Computed values

PBEsol on HSE06 geometries gives a Cl dopant on an O site complexed with a Hf dopant on a Zr site (Cl_O–Hf_Zr) in monoclinic zirconia (charge 0, spin 1/2, on the O site with 3 Zr at a mean 2.09 Å, about C1 symmetry, nucleus: Zr with 7 O at 2.03 to 2.32 Å, 4.02 Å from the atom with the most spin) (remark: hardly checked against measurements for such a metal; the orbital term is left out, and may be large; the isotropic part lacks core polarization) an axial hyperfine parameter b of ⁹¹Zr (defined by A∥ = a + 2b) of 1.32 MHz. r²SCAN on HSE06 geometries gives La on Zr's site next to interstitial H in ZrSiO4 (I41/amd) (charge -1, spin 1/2, about C1 symmetry, nucleus: Zr with 8 O at 2.15 to 2.36 Å, with the most spin) (remark: hardly checked against measurements for such a metal; this charge is never the stable one; the orbital term is left out, and may be large; the isotropic part lacks core polarization; in a test radical the isotropic part was over 25% off the all-electron value) an axial hyperfine parameter b of ⁹¹Zr (defined by A∥ = a + 2b) of 22.1 MHz. r²SCAN on HSE06 geometries predicts that a Si dopant on an Y site complexed with a Zr dopant on an Y site (Si_Y–Zr_Y) in C-type yttrium oxide (charge +1, spin 1/2, on the Y site with 6 O at a mean 2.28 Å and the Y site with 6 O at a mean 2.28 Å, about C1 symmetry, nucleus: Zr with 6 O at 2.05 to 2.76 Å, part of the defect and with the most spin) (remark: hardly checked against measurements for such a metal; this charge is never the stable one; the orbital term is left out, and may be large; the isotropic part lacks core polarization; in a test radical the isotropic part was over 25% off the all-electron value) has an axial hyperfine parameter b of ⁹¹Zr (defined by A∥ = a + 2b) of -11.6 MHz. DFT-HSE06 predicts that a N dopant on an O site complexed with a Sr dopant on a Hf site (N_O–Sr_Hf) in ordered Hf0.5Zr0.5O2 (Pc) (polar orthorhombic phase, Hf and Zr in alternate (001) planes, charge +2, spin 1/2, on the O site with 2 Hf and 1 Zr at a mean 2.11 Å, about C1 symmetry, nucleus: Zr with 6 O at 1.99 to 2.48 Å and 1 N at 2.23 Å, 2.23 Å from the atom with the most spin) (remark: the isotropic part lacks core polarization) has an axial hyperfine parameter b of ⁹¹Zr (defined by A∥ = a + 2b) of -6.06 MHz. DD-PBE0 on HSE06 geometries gives a S dopant on a N site complexed with a Zr dopant on an Al site (S_N–Zr_Al) in AlN (aluminum nitride) (charge 0, spin 1, about C3v symmetry, nucleus: Zr with 4 N at 2.12 to 2.46 Å and 1 S at 2.43 Å, part of the defect and with the most spin) (remark: hardly checked against measurements for such a metal; the orbital term is left out, and may be large; the isotropic part lacks core polarization) an axial hyperfine parameter b of ⁹¹Zr (defined by A∥ = a + 2b) of -7.56 MHz. DD-PBE0 on HSE06 geometries predicts that a Zr dopant on a Si site complexed with a Zr dopant on a Si site (Zr_Si–Zr_Si) in alpha-quartz silica (P3221) (charge -1, spin 1/2, about C1 symmetry, nucleus: Zr with 4 O at 1.97 to 1.99 Å, part of the defect and with the most spin) (remark: hardly checked against measurements for such a metal; a lower, rearranged state exists; the orbital term is left out, and may be large; the isotropic part lacks core polarization) has an axial hyperfine parameter b of ⁹¹Zr (defined by A∥ = a + 2b) of -12.4 MHz. r²SCAN on HSE06 geometries predicts that a Zr dopant on a Hf site (Zr_Hf) in HfO2 (hafnium oxide) (Pca21) (charge -1, spin 1/2, about C1 symmetry, nucleus: Zr with 7 O at 2.10 to 2.29 Å, part of the defect and with the most spin) (remark: hardly checked against measurements for such a metal; the electron may be partly the host's own; the orbital term is left out, and may be large; the isotropic part lacks core polarization; in a test radical the isotropic part was over 25% off the all-electron value) has an axial hyperfine parameter b of ⁹¹Zr (defined by A∥ = a + 2b) of -16.1 MHz. DFT-HSE06 predicts that a Be dopant on a Ga site complexed with a Zr dopant on a Ga site (Be_Ga–Zr_Ga) in beta-gallium oxide (charge +1, spin 1/2, on the Ga site with 4 O at a mean 1.84 Å and the Ga site with 6 O at a mean 2.00 Å, about C1 symmetry, nucleus: Zr with 6 O at 2.02 to 2.16 Å, part of the defect, 4.69 Å from the atom with the most spin) (remark: the isotropic part lacks core polarization) has an axial hyperfine parameter b of ⁹¹Zr (defined by A∥ = a + 2b) of -0.07 MHz.